Calculated properties

Task: estimate the r²SCAN+U result for ThPb2O4 (P4/nmm, #129).
Answer: volumetric mass density 9.16 g/cm^3 and energy above the lowest-energy combination of other phases 17 meV atom⁻¹

Q: What does r2SCAN give for the (011) surface of In3Ba4TlO10 (Pma2, #28) (remark: may be polar)?
A: The surface energy γ is 1.00 J/m^2.